DFT results

[PET-MAD-S 1.6 (machine-learned potential)] rhombohedral CsLuTeSe (R3m): elastic constant C44 = 20.81 GPa, Voigt-Reuss-Hill Poisson ratio ν_VRH = 0.226, polycrystalline longitudinal sound velocity = 3.231 km/s, shear sound speed (polycrystalline) = 1.923 km/s, Debye temperature from elastic constants = 194.9 K
[PET-MAD-S 1.6 (machine-learned potential)] tetragonal ZrPdIn₂ (P4/mmm): elastic constant C44 = 68.38 GPa, Voigt-Reuss-Hill Poisson ratio ν_VRH = 0.319, polycrystalline longitudinal sound velocity = 4.212 km/s, shear sound speed (polycrystalline) = 2.171 km/s, Debye temperature from elastic constants = 268.6 K
[PET-MAD-S 1.6 (machine-learned potential)] tetragonal Cs₂SiCl₄Br₂ (I4/mmm): elastic constant C44 = 8.27 GPa, Voigt-Reuss-Hill Poisson ratio ν_VRH = 0.224, polycrystalline longitudinal sound velocity = 2.487 km/s, shear sound speed (polycrystalline) = 1.484 km/s, Debye temperature from elastic constants = 154.7 K
[MACE-MPA-0 (machine-learned potential)] CaZn4O5 (I4/mmm): elastic constant C44 = 69.94 GPa, Voigt-Reuss-Hill Poisson ratio ν_VRH = 0.308, polycrystalline longitudinal sound velocity = 6.235 km/s, shear sound speed (polycrystalline) = 3.283 km/s, Debye temperature from elastic constants = 490.1 K
[DFT (PBEsol)] rhombohedral Cd₃ZnS₂Te₂ (R3m): elastic constant C44 = 13.85 GPa, Voigt-Reuss-Hill Poisson ratio ν_VRH = 0.350, polycrystalline longitudinal sound velocity = 3.708 km/s, shear sound speed (polycrystalline) = 1.781 km/s, Debye temperature from elastic constants = 197.1 K
[PET-OMat-S (machine-learned potential)] hexagonal Al₃As₂Sb (P6₃mc): elastic constant C44 = 28.15 GPa, Voigt-Reuss-Hill Poisson ratio ν_VRH = 0.262, empirically predicted hardness H_V = 5.055 GPa, polycrystalline longitudinal sound velocity = 5.225 km/s, shear sound speed (polycrystalline) = 2.969 km/s, Debye temperature from elastic constants = 333.0 K
[PET-OMAD-S (machine-learned potential)] rhombohedral MgZn₄S₃Se₂ (R3m): elastic constant C44 = 21.43 GPa, Voigt-Reuss-Hill Poisson ratio ν_VRH = 0.320, polycrystalline longitudinal sound velocity = 4.880 km/s, shear sound speed (polycrystalline) = 2.509 km/s, Debye temperature from elastic constants = 302.9 K
[PET-MAD-S 1.6 (machine-learned potential)] tetragonal InGa₂AsP₂ (I4̄m2): elastic constant C44 = 50.71 GPa, Voigt-Reuss-Hill Poisson ratio ν_VRH = 0.258, empirically predicted hardness H_V = 5.868 GPa, polycrystalline longitudinal sound velocity = 5.017 km/s, shear sound speed (polycrystalline) = 2.866 km/s, Debye temperature from elastic constants = 334.0 K
[PET-OMAD-S (machine-learned potential)] tetragonal ZnGa₂SnN₄ (I4̄): elastic constant C44 = 113.8 GPa, Voigt-Reuss-Hill Poisson ratio ν_VRH = 0.284, polycrystalline longitudinal sound velocity = 6.487 km/s, shear sound speed (polycrystalline) = 3.561 km/s, Debye temperature from elastic constants = 511.4 K
[DFT (PBEsol)] tetragonal ordered Sn₀.₂₅Ge₀.₁₂₅Si₀.₆₂₅ (P4̄2m): elastic constant C44 = 55.81 GPa, Voigt-Reuss-Hill Poisson ratio ν_VRH = 0.239, empirically predicted hardness H_V = 6.935 GPa, polycrystalline longitudinal sound velocity = 5.817 km/s, shear sound speed (polycrystalline) = 3.406 km/s, Debye temperature from elastic constants = 391.9 K
[MACE-MPA-0 (machine-learned potential)] tetragonal silver tetrachlorogallate (AgGaCl₄) (I4̄): elastic constant C44 = 3.46 GPa, Voigt-Reuss-Hill Poisson ratio ν_VRH = 0.342, polycrystalline longitudinal sound velocity = 1.730 km/s, shear sound speed (polycrystalline) = 0.848 km/s, Debye temperature from elastic constants = 88.25 K
[DFT (PBEsol)] rhombohedral Li₂Cd₂PSb (R3m): elastic constant C44 = 28.53 GPa, Voigt-Reuss-Hill Poisson ratio ν_VRH = 0.258, polycrystalline longitudinal sound velocity = 4.154 km/s, shear sound speed (polycrystalline) = 2.372 km/s, Debye temperature from elastic constants = 283.1 K
[PET-OMat-S (machine-learned potential)] tetragonal Sc₂HfAg (P4/mmm): elastic constant C44 = 50.24 GPa, Voigt-Reuss-Hill Poisson ratio ν_VRH = 0.297, polycrystalline longitudinal sound velocity = 4.038 km/s, shear sound speed (polycrystalline) = 2.169 km/s, Debye temperature from elastic constants = 258.4 K
[MACE-MPA-0 (machine-learned potential)] MgY2Cu (P4/mmm): elastic constant C44 = 36.43 GPa, Voigt-Reuss-Hill Poisson ratio ν_VRH = 0.292, polycrystalline longitudinal sound velocity = 4.269 km/s, shear sound speed (polycrystalline) = 2.313 km/s, Debye temperature from elastic constants = 264.9 K
[DFT (r2SCAN)] rhombohedral aluminum trihydride (AlH₃) (R3̄c): elastic constant C44 = 60.63 GPa, Voigt-Reuss-Hill Poisson ratio ν_VRH = 0.048, polycrystalline longitudinal sound velocity = 8.329 km/s, shear sound speed (polycrystalline) = 5.739 km/s, Debye temperature from elastic constants = 919.6 K
[PET-OMat-S (machine-learned potential)] ZrMoN2 (P312): elastic constant C44 = 164.6 GPa, Voigt-Reuss-Hill Poisson ratio ν_VRH = 0.287, polycrystalline longitudinal sound velocity = 7.469 km/s, shear sound speed (polycrystalline) = 4.080 km/s, Debye temperature from elastic constants = 605.2 K